formula  space group  case  theory  remark  result
La<sub>2</sub>GeI<sub>2</sub>  R-3m  two-dimensional (2D) nanosheet, thickness of 3 layers  r²SCAN+D3(BJ)-ATM  doubtful  m<sub>h</sub>* (harmonic average over directions) 0.433 m_0
TlHfS<sub>2</sub>F  P2<sub>1</sub>/m  -  HSE12  doubtful  m<sub>h</sub>* (harmonic average over directions) 0.591 m_0
KBiSe<sub>2</sub>  R3m  -  PBEsol+D3(BJ)  -  m<sub>h</sub>* (harmonic average over directions) 1.235 m_0
Pb<sub>2</sub>Hg<sub>2</sub>SeS<sub>3</sub>  P3m1  -  DFT-PBEsol  -  m<sub>h</sub>* (harmonic average over directions) 0.736 m_0; formation energy referenced to the P3m1 phases of PbHgS<sub>2</sub> and PbHgSe<sub>2</sub> 3.417 meV/atom
Cs<sub>2</sub>SiH<sub>6</sub>  P-3m1  -  EV93  -  m<sub>h</sub>* (harmonic average over directions) 1.846 m_0
YLuH<sub>2</sub>O<sub>2</sub>S<sub>2</sub>  Pm  -  DFT-HSE06  -  m<sub>h</sub>* (harmonic average over directions) 0.926 m_0; formation energy referenced to the P21/m phases of YHOS and LuHOS 0.888 meV/atom
BaSrBi<sub>2</sub>O<sub>5</sub>  Pnma  -  DFT-PBEsol  -  m<sub>h</sub>* (harmonic average over directions) 1.721 m_0; formation energy referenced to the Pnma phases of Sr<sub>2</sub>Bi<sub>2</sub>O<sub>5</sub> and Ba<sub>2</sub>Bi<sub>2</sub>O<sub>5</sub> 4.092 meV/atom
RbLi2AsCl6  R-3  -  DFT-r2SCAN  doubtful  m<sub>h</sub>* (harmonic average over directions) 4.086 m_0
TiS3  Cmcm  sheet, 1 layer  rVV10  -  m<sub>h</sub>* (harmonic average over directions) 0.483 m_0
IrPTe  P2<sub>1</sub>/c  -  optPBE-vdW  -  m<sub>h</sub>* (harmonic average over directions) 0.378 m_0; Hill shear modulus 83.02 GPa; VRH Young's modulus 206.5 GPa; Voigt-Reuss-Hill Poisson ratio ν<sub>VRH</sub> 0.244; longitudinal sound speed in the polycrystalline material 5.024 km/s
YInSe<sub>2</sub>S  Cm  -  r²SCAN+D3(BJ)  -  m<sub>h</sub>* (harmonic average over directions) 0.650 m_0; formation energy referenced to the P3m1 phases of YInSe<sub>3</sub> and YInS<sub>3</sub> 17.40 meV/atom
RbBaBr<sub>3</sub>  Pmmn  -  vdW-DF3-opt2  doubtful  m<sub>h</sub>* (harmonic average over directions) 2.650 m_0
MgAl<sub>2</sub>Se<sub>4</sub>  I-42m  -  TM  -  m<sub>h</sub>* (harmonic average over directions) 0.965 m_0
BaSeAs<sub>2</sub>O<sub>8</sub>  C2/m  -  DFT-HSE06  doubtful  m<sub>h</sub>* (harmonic average over directions) 1.789 m_0
BaCa<sub>2</sub>Br<sub>6</sub>  P-31m  -  WC  doubtful  m<sub>h</sub>* (harmonic average over directions) 1.856 m_0
MgCd2Cl6  C2/m  sheet, 2 layers  r²SCAN+D3(BJ)  -  m<sub>h</sub>* (harmonic average over directions) 2.916 m_0
AgAlSiTe2Se2  C2  -  DFT-PBEsol  -  m<sub>h</sub>* (harmonic average over directions) 0.274 m_0; Hill shear modulus 19.15 GPa; VRH Young's modulus 48.73 GPa; max. Γ phonon freq. (computed cell) 382.3 cm⁻¹; formation energy referenced to the I-4 phases of AgAlSiTe<sub>4</sub> and AgAlSiSe<sub>4</sub> 12.78 meV/atom; Voigt-Reuss-Hill Poisson ratio ν<sub>VRH</sub> 0.273
1T-SnSSe  -  -  rev-vdW-DF2  -  m<sub>h</sub>* (harmonic average over directions) 0.786 m_0
Cd<sub>2</sub>SnGeP<sub>3</sub>As  P1  -  GAM  -  m<sub>h</sub>* (harmonic average over directions) 0.135 m_0
LaYLu<sub>2</sub>O<sub>6</sub>  Pmn2<sub>1</sub>  -  DFT-r2SCAN  -  m<sub>h</sub>* (harmonic average over directions) 1.191 m_0; median optical transition energy 9.151 eV
Sr3Nb2O8  R-3m  -  DFT-PBEsol  -  m<sub>h</sub>* (harmonic average over directions) 2.161 m_0
LaY<sub>3</sub>Ni<sub>4</sub>O<sub>10</sub>  Pm  -  DFT-PBEsol  doubtful  m<sub>h</sub>* (harmonic average over directions) 6.787 m_0
Al<sub>4</sub>PN<sub>3</sub>  Pm-3m  -  DFT-PBEsol  -  m<sub>h</sub>* (harmonic average over directions) 0.416 m_0; Hill shear modulus 157.8 GPa; VRH Young's modulus 370.9 GPa; max. Γ phonon freq. (computed cell) 703.5 cm⁻¹; Voigt-Reuss-Hill Poisson ratio ν<sub>VRH</sub> 0.175; longitudinal sound speed in the polycrystalline material 10.54 km/s
GaAlSTeSe  P1  -  DFT-PBEsol  -  m<sub>h</sub>* (harmonic average over directions) 0.424 m_0; Hill shear modulus 18.91 GPa; VRH Young's modulus 46.61 GPa; max. Γ phonon freq. (computed cell) 461.0 cm⁻¹; formation energy referenced to the Cc phases of GaAlSSe<sub>2</sub> and GaAlSTe<sub>2</sub> 7.446 meV/atom; Voigt-Reuss-Hill Poisson ratio ν<sub>VRH</sub> 0.233
NaNbRhIn  F-43m  -  DFT-HSE06  doubtful  m<sub>h</sub>* (harmonic average over directions) 0.391 m_0
CsLiPbSe<sub>2</sub>  C2/m  -  DFT-PBEsol  -  m<sub>h</sub>* (harmonic average over directions) 1.596 m_0
SrCaWO5  P1  -  mBEEF  doubtful  m<sub>h</sub>* (harmonic average over directions) 3.086 m_0
HgZn4Te5  R3m  -  DFT-r2SCAN  -  m<sub>h</sub>* (harmonic average over directions) 0.236 m_0
AlCl3  R-3  -  optB88-vdW  doubtful  m<sub>h</sub>* (harmonic average over directions) 2.975 m_0
InGaSe3  P21/m  sheet, 2 layers  r²SCAN+D3(BJ)  -  m<sub>h</sub>* (harmonic average over directions) 0.439 m_0
Ba<sub>3</sub>Ca<sub>3</sub>AsP<sub>5</sub>  R3  -  DFT-r2SCAN  -  m<sub>h</sub>* (harmonic average over directions) 0.733 m_0; Hill shear modulus 27.67 GPa; VRH Young's modulus 69.13 GPa; formation energy referenced to the P-6m2 phases of BaCaAs<sub>2</sub> and BaCaP<sub>2</sub> 3.612 meV/atom; Voigt-Reuss-Hill Poisson ratio ν<sub>VRH</sub> 0.249; longitudinal sound speed in the polycrystalline material 4.816 km/s
1T-PtS<sub>2</sub>  -  -  r²SCAN+D3(BJ)-ATM+SOC  -  m<sub>h</sub>* (harmonic average over directions) 0.619 m_0